First-principles data

Q: What does HSE06 give for N-site S adjacent to Al-site Mg in 2H-aluminum nitride (charge +1, spin 1/2, about Cs symmetry, nucleus: Al with 4 N at 1.87 to 1.90 Å, 4.63 Å from the atom with the most spin, mean of 2 alike)?
A: The quadrupole coupling eQVzz/h of ²⁷Al is -2.48 MHz, the field-gradient asymmetry η is 0.71, the net spin on the atom (in its Voronoi cell) is 0.003 electrons, the net p spin on the atom (in its PAW sphere) is 0.002 electrons and the net d spin on the atom (in its PAW sphere) is 0.001 electrons.

Task: estimate the DD-PBE0 on HSE06 geometries result for an interstitial Ir atom in sapphire (alumina) (charge 0, spin 1/2, about C1 symmetry, nucleus: Al with 4 O at 1.76 to 2.01 Å and 1 Ir at 2.18 Å, 2.18 Å from the atom with the most spin) (remark: this charge is never the stable one).
Answer: quadrupole coupling eQVzz/h of ²⁷Al -22.4 MHz and net spin on the atom (in its Voronoi cell) -0.020 electrons